Q: What does LDA give for CaMg₂LaAg₄ (No. 166)?
A: The electronic density of states near the Fermi level (within about 0.4 eV) is 0.555 states/eV per atom.

Q: What does PBEsol give for V_In× (site 4 of 5) in In₅GaAs₄Sb₂ (No. 25) (24-atom cell, from the pure elements)?
A: The formation energy E_f is 2.2 eV.

Q: What does HSE06 give for Fe₅Ni₆Ga (No. 12) (remark: doubtful: it includes the strain energy of another functional's geometry)?
A: The E_form is -0.2 eV atom⁻¹.

Q: What does SevenNet-0 (machine-learned potential) give for La_K in KNbO₃ (No. 6) (1 in 6)?
A: The substitution energy E_sub is -2.9 eV.

Q: What does PBEsol give for a neutral Sn vacancy in SnSi3 (Cm) (40-atom cell, Sn-rich)?
A: The formation energy E_f is 1.8 eV.

Task: estimate the SevenNet-l3i5 (machine-learned potential) result for a neutral Ga vacancy in BaGa2Si2 (Cmcm) (30-atom cell, from the pure elements).
Answer: formation energy E_f 1.2 eV

Task: estimate the mBEEF result for a neutral Zn-on-Mg antisite in MgZn2O3 (Pmn21) (48-atom cell, from the pure elements) (remark: doubtful: it includes the strain energy of another functional's geometry).
Answer: formation energy E_f 2.6 eV

Q: What does r2SCAN give for Ge substituting for Si (9-fold site) in LaPd6Si4 (P-6m2) (1 in 12)?
A: The substitution energy E_sub is 0.5 eV.